Calculated properties

F-precovered Mo(110) (10.7 F per nm²) with adsorbed CH₃CHOH, lateral cell area: 1.12 nm² by rev-vdW-DF2 (remark: the layer rearranges into a higher form than its reference, and a lower one may exist; the layer has a lower arrangement that the search missed) -> shortest bond from adsorbate C to surface Mo 2.25 Å, shortest bond from adsorbate H to surface Mo 2.17 Å, shortest bond from adsorbate O to surface Mo 2.24 Å, longest C-H bond length within the adsorbate 1.13 Å, C-C bond length within the adsorbate 1.52 Å, C-O bond length within the adsorbate 1.49 Å